Task: estimate the DFT (r2SCAN) result for CsLiZn₃O₄ [Cm].
Answer: modulus of rigidity (G) 45 GPa and elastic modulus 116 GPa

Task: estimate the hybrid DFT (HSE06) result for Pr₂IrB₁₀ [Pbam] (remark: 4f levels left out).
Answer: computed band gap Eg 0.00 eV

Task: estimate the DFT (r2SCAN) result for silicon nitride imide (Si₂N₃H) [Cmc2₁].
Answer: crystallographic density Dx 2.74 g cm⁻³, energy relative to the most stable decomposition products -20 meV/atom and cohesive energy per atom 5.43 eV/atom

Task: estimate the DFT (r2SCAN) result for Ti₃CAs [Cmcm].
Answer: modulus of rigidity (G) 112 GPa and elastic modulus 277 GPa